- LaOs2Si2 [I4/mmm], r2SCAN structure: HSE06 ballistic conductance per area (across the (001) plane) 0.617 ×10¹⁵ S/m², ballistic conductance per area (across the (100) plane) 0.352 ×10¹⁵ S/m², ballistic conductance per area (across the (110) plane) 0.357 ×10¹⁵ S/m², ballistic conductance per area (across the (101) plane) 0.404 ×10¹⁵ S/m², ballistic conductance per area (across the (111) plane) 0.367 ×10¹⁵ S/m²
- Ga3PdSr [Cmcm, orthorhombic], r²SCAN geometry, c < a < b setting: PBEsol ballistic conductance per area (across the (001) plane) 0.388 ×10¹⁵ S/m², ballistic conductance per area (across the (100) plane) 0.379 ×10¹⁵ S/m², ballistic conductance per area (across the (010) plane) 0.306 ×10¹⁵ S/m², ballistic conductance per area (across the (110) plane) 0.370 ×10¹⁵ S/m², ballistic conductance per area (across the (101) plane) 0.386 ×10¹⁵ S/m², ballistic conductance per area (across the (011) plane) 0.379 ×10¹⁵ S/m²
- RuYSi [Pnma, orthorhombic], r2SCAN-optimized geometry with lattice parameters b < a < c: PBEsol ballistic conductance per area (across the (111) plane) 0.490 ×10¹⁵ S/m²
- Zn5La [P6/mmm, hexagonal], geometry optimized at the r²SCAN level: r²SCAN with spin–orbit coupling ballistic conductance per area (across the (0001) plane) 0.461 ×10¹⁵ S/m², ballistic conductance per area (across the (10-10) plane) 0.379 ×10¹⁵ S/m², ballistic conductance per area (across the (11-20) plane) 0.388 ×10¹⁵ S/m², ballistic conductance per area (across the (10-11) plane) 0.462 ×10¹⁵ S/m²
- hcp Mg: r2SCAN (remark: not checked against measurements) ballistic conductance per area (across the (0001) plane) 0.710 ×10¹⁵ S/m², ballistic conductance per area (across the (10-10) plane) 0.685 ×10¹⁵ S/m², ballistic conductance per area (across the (11-20) plane) 0.696 ×10¹⁵ S/m², ballistic conductance per area (across the (10-11) plane) 0.708 ×10¹⁵ S/m², ballistic conductance per area (mean over all planes) 0.716 ×10¹⁵ S/m²
- 6R-CaSi2 [R-3m, rhombohedral]: RPBE (remark: not checked against measurements) ballistic conductance per area (across the (0001) plane) 0.102 ×10¹⁵ S/m², ballistic conductance per area (across the (10-10) plane) 0.179 ×10¹⁵ S/m², ballistic conductance per area (across the (11-20) plane) 0.178 ×10¹⁵ S/m², ballistic conductance per area (across the (10-11) plane) 0.180 ×10¹⁵ S/m², ballistic conductance per area (mean over all planes) 0.165 ×10¹⁵ S/m²
- ScNi2Ga [Fm-3m], r2SCAN structure: PBEsol ballistic conductance per area (across the (001) plane) 0.764 ×10¹⁵ S/m², ballistic conductance per area (across the (110) plane) 0.868 ×10¹⁵ S/m², ballistic conductance per area (across the (111) plane) 0.937 ×10¹⁵ S/m²
- AlPt2Mg3 [Fd-3m, cubic], geometry optimized at the r²SCAN level: r²SCAN with spin–orbit coupling ballistic conductance per area (across the (001) plane) 0.372 ×10¹⁵ S/m², ballistic conductance per area (across the (110) plane) 0.390 ×10¹⁵ S/m², ballistic conductance per area (across the (111) plane) 0.381 ×10¹⁵ S/m²
- Ta2AlC MAX phase [P63/mmc]: r²SCAN with spin–orbit coupling (remark: not checked against measurements) ballistic conductance per area (across the (0001) plane) 0.214 ×10¹⁵ S/m², ballistic conductance per area (across the (10-10) plane) 0.622 ×10¹⁵ S/m², ballistic conductance per area (across the (11-20) plane) 0.642 ×10¹⁵ S/m², ballistic conductance per area (across the (10-11) plane) 0.614 ×10¹⁵ S/m², ballistic conductance per area (mean over all planes) 0.526 ×10¹⁵ S/m²
- Cu2YGe2 [I4/mmm, tetragonal], geometry optimized at the r²SCAN level: HSE06 ballistic conductance per area (across the (001) plane) 0.389 ×10¹⁵ S/m², ballistic conductance per area (across the (100) plane) 0.409 ×10¹⁵ S/m², ballistic conductance per area (across the (110) plane) 0.393 ×10¹⁵ S/m², ballistic conductance per area (across the (101) plane) 0.411 ×10¹⁵ S/m², ballistic conductance per area (across the (111) plane) 0.397 ×10¹⁵ S/m²
- skutterudite Os4LaSb12, geometry optimized at the r²SCAN level: r²SCAN with spin–orbit coupling ballistic conductance per area (across the (001) plane) 0.161 ×10¹⁵ S/m², ballistic conductance per area (across the (110) plane) 0.171 ×10¹⁵ S/m², ballistic conductance per area (across the (111) plane) 0.174 ×10¹⁵ S/m²
- NiYSi [Pnma, orthorhombic], r2SCAN-optimized geometry with lattice parameters b < a < c: LAK ballistic conductance per area (across the (111) plane) 0.546 ×10¹⁵ S/m²
- Ni4YB [P6/mmm, hexagonal]: RPBE (remark: not checked against measurements) ballistic conductance per area (across the (0001) plane) 0.599 ×10¹⁵ S/m², ballistic conductance per area (across the (10-10) plane) 0.315 ×10¹⁵ S/m², ballistic conductance per area (across the (11-20) plane) 0.318 ×10¹⁵ S/m², ballistic conductance per area (across the (10-11) plane) 0.453 ×10¹⁵ S/m², ballistic conductance per area (mean over all planes) 0.448 ×10¹⁵ S/m²
- Tl5Ca3 [Cmcm, orthorhombic], r2SCAN-optimized geometry with lattice parameters b < a < c: r²SCAN with spin–orbit coupling ballistic conductance per area (across the (111) plane) 0.225 ×10¹⁵ S/m²
- SnCuLa [P63/mmc, hexagonal], geometry optimized at the r²SCAN level: r²SCAN with spin–orbit coupling ballistic conductance per area (across the (0001) plane) 0.0650 ×10¹⁵ S/m², ballistic conductance per area (across the (10-10) plane) 0.131 ×10¹⁵ S/m², ballistic conductance per area (across the (11-20) plane) 0.134 ×10¹⁵ S/m², ballistic conductance per area (across the (10-11) plane) 0.124 ×10¹⁵ S/m²
- NbRhSi [Pnma], r2SCAN structure, axes b < a < c: LAK ballistic conductance per area (across the (111) plane) 0.152 ×10¹⁵ S/m²